Computed values

crystal, system, theory, remark, bond length d(Cl-Ta) [Å], length of the shortest hydrogen bond accepted from O (H to acceptor) [Å], "height along the surface normal, measured from the adsorbate-free slab's topmost heavy atom [Å]"
monoclinic ZrO₂(1̄11) hydroxylated to 4.5 bridged OH groups/nm², "Cl atom (bonded to Ta; accepting 2 H bonds from O; one of 3 alike) of intact adsorbed TaCl5, coverage 0.75 × 10¹⁴ cm⁻²", r²SCAN+rVV10, a bond of the surface opens, 2.39, 2.16, 2.3